BaRh3Pb6 [Cmcm, orthorhombic], r2SCAN-relaxed structure, c < a < b
functional: r²SCAN + spin-orbit coupling + Boltzmann transport with a constant mean free path
remark: the same calculation in r2SCAN missed its lab check; the mean Hall coefficient's sign depends on the scattering that is assumed; so anisotropic that a polycrystal's value can lie far from the mean
apparent charge-carrier density from the modulus of the mean Hall constant at 295 K: 1.20 ×10²² cm⁻³
295 K Hall mobility per nm of MFP: 1.76 cm²/Vs